Calculated properties

DFT-r2SCAN gives BaSiBi2 (P21) a cell volume per atom of 35.1 Å3/atom.

r2SCAN+U predicts that NiIn$_3$O$_6$ (Pa$\bar{3}$) has a cell volume per atom of 12.2 Å3/atom.

r2SCAN+U gives Ni$_3$MoO$_6$ (P$\bar{1}$) a calculated band-gap energy of 0.43 eV.

DFT-r2SCAN predicts that CaNdNi$_6$ (Pm) has an E$_f$ of -0.21 eV/atom.

r2SCAN+U gives Ti$_5$O$_8$ (R3) a density of 4.20 g cm⁻³ and an energy above the convex hull of competing phases of 26 meV per atom.

In experiments on As2O3 (amorphous), the density is 3738 kg/m³ (298 K). In experiments on As2O3 (phase not stated), the cohesive energy is 4.16 eV per atom (heats of formation). DFT-r2SCAN predicts that As$_2$O$_3$ (I2$_1$3) has a density of 3.77 g cm⁻³, an energy above the convex hull of competing phases of 108 meV per atom and an E$_{coh}$ of 4.01 eV/atom.

r2SCAN+rVV10 predicts that CoSO$_3$·5H$_2$O (P1) has a density of 2.34 g cm⁻³, an energy above the convex hull of competing phases of 43 meV per atom and an E$_{coh}$ of 3.82 eV/atom.

DFT-r2SCAN predicts that Li3TiN2 (Ia-3) has a bulk elastic modulus of 114 GPa.